1. AgAuSn2Se4 [Fmm2]: r²SCAN+rVV10 per-atom electron population of the occupied Sn(5p) states 2.0, per-atom electron population of the occupied Se(4p) states 4.5, mean energy of the filled selenium 4p states measured from the Fermi level -3.52 eV
2. LaCuAu4Al2 [R-3m]: DFT-r2SCAN per-atom electron population of the occupied La(5d) states 2.1, mean energy of the filled lanthanum 5d states measured from the Fermi level -2.47 eV, per-atom electron population of the occupied La(4f) states 0.2, mean energy of the filled lanthanum 4f states measured from the Fermi level -2.21 eV, per-atom electron population of the occupied Cu(3d) states 9.8, mean energy of the filled copper 3d states measured from the Fermi level -2.78 eV
3. PbAl2O4 [Ama2]: DFT-r2SCAN per-atom electron population of the occupied O(2p) states 5.2, centre of gravity of the occupied O 2p states with respect to the top of the valence band -2.18 eV
4. MgFe2Cl8 [C2/m]: r²SCAN+U+rVV10 per-atom electron population of the occupied Fe(3d) states 5.8, centre of gravity of the occupied Fe 3d states with respect to the top of the valence band -5.16 eV, per-atom electron population of the occupied Cl(3p) states 5.5, centre of gravity of the occupied Cl 3p states with respect to the top of the valence band -1.47 eV
5. TiNb14Al [P4/mmm]: DFT-r2SCAN per-atom electron population of the occupied Ti(3d) states 2.7, mean energy of the filled titanium 3d states measured from the Fermi level -1.20 eV, per-atom electron population of the occupied Nb(4d) states 4.3, mean energy of the filled niobium 4d states measured from the Fermi level -1.72 eV, per-atom electron population of the occupied Al(3p) states 2.3, mean energy of the filled aluminum 3p states measured from the Fermi level -2.56 eV
6. SrRh6Si3As [P-6m2]: DFT-r2SCAN per-atom electron population of the occupied Rh(4d) states 8.4, mean energy of the filled rhodium 4d states measured from the Fermi level -2.86 eV, per-atom electron population of the occupied Si(3p) states 2.7, mean energy of the filled silicon 3p states measured from the Fermi level -4.04 eV, per-atom electron population of the occupied As(4s) states 1.5, mean energy of the filled arsenic 4s states measured from the Fermi level -12.90 eV
7. TaNi5Zn2 [I4/mmm]: DFT-r2SCAN per-atom electron population of the occupied Ta(5d) states 4.1, mean energy of the filled tantalum 5d states measured from the Fermi level -3.42 eV, per-atom electron population of the occupied Ni(3d) states 8.9, mean energy of the filled nickel 3d states measured from the Fermi level -2.02 eV, per-atom electron population of the occupied Zn(3d) states 10, mean energy of the filled zinc 3d states measured from the Fermi level -7.44 eV
8. BaRhPtGe2 [I-4m2]: DFT-r2SCAN per-atom electron population of the occupied Ge(4s) states 1.6, mean energy of the filled germanium 4s states measured from the Fermi level -8.98 eV, per-atom electron population of the occupied Ge(4p) states 3.1, mean energy of the filled germanium 4p states measured from the Fermi level -3.49 eV
9. Tl4Y3US8 [R-3m]: r²SCAN+rVV10 per-atom electron population of the occupied Tl(6s) states 1.9, centre of gravity of the occupied Tl 6s states with respect to the top of the valence band -5.81 eV, per-atom electron population of the occupied Tl(6p) states 0.9, per-atom electron population of the occupied Y(4d) states 1.7, per-atom electron population of the occupied U(6d) states 2.0, per-atom electron population of the occupied U(5f) states 3.1
10. Ca2AuZn3Ge4 [P-4m2]: DFT-r2SCAN per-atom electron population of the occupied Ge(4p) states 3.7, mean energy of the filled germanium 4p states measured from the Fermi level -3.12 eV
11. KTbP2O7·2H2O [P2_1/c]: DFT-r2SCAN per-atom electron population of the occupied P(3p) states 1.1, centre of gravity of the occupied P 3p states with respect to the top of the valence band -4.87 eV, per-atom electron population of the occupied O(2p) states 5.0, centre of gravity of the occupied O 2p states with respect to the top of the valence band -2.72 eV
12. Cd2Co3O8 [P-1]: r²SCAN+U per-atom electron population of the occupied Cd(4d) states 9.9, centre of gravity of the occupied Cd 4d states with respect to the top of the valence band -6.63 eV, per-atom electron population of the occupied Co(3d) states 6.9, centre of gravity of the occupied Co 3d states with respect to the top of the valence band -3.45 eV, per-atom electron population of the occupied O(2p) states 5.0, centre of gravity of the occupied O 2p states with respect to the top of the valence band -3.09 eV
13. Sr12MgAg5 [Immm]: DFT-r2SCAN per-atom electron population of the occupied Ag(4d) states 9.9, mean energy of the filled silver 4d states measured from the Fermi level -4.99 eV
14. Co2VTe3 [P2_1/m]: r²SCAN+rVV10 per-atom electron population of the occupied Co(3d) states 7.8, mean energy of the filled cobalt 3d states measured from the Fermi level -2.33 eV, per-atom electron population of the occupied V(3d) states 3.9, mean energy of the filled vanadium 3d states measured from the Fermi level -1.88 eV, per-atom electron population of the occupied Te(5s) states 1.8, mean energy of the filled tellurium 5s states measured from the Fermi level -11.56 eV
15. Ca6AsP2N [P2_1/c]: DFT-r2SCAN per-atom electron population of the occupied N(2p) states 4.9, centre of gravity of the occupied N 2p states with respect to the top of the valence band -1.36 eV
16. La2AgGa3 [Fmmm]: DFT-r2SCAN per-atom electron population of the occupied La(5d) states 2.0, mean energy of the filled lanthanum 5d states measured from the Fermi level -1.92 eV, per-atom electron population of the occupied La(4f) states 0.1, mean energy of the filled lanthanum 4f states measured from the Fermi level -1.39 eV, per-atom electron population of the occupied Ag(4d) states 9.7, mean energy of the filled silver 4d states measured from the Fermi level -5.20 eV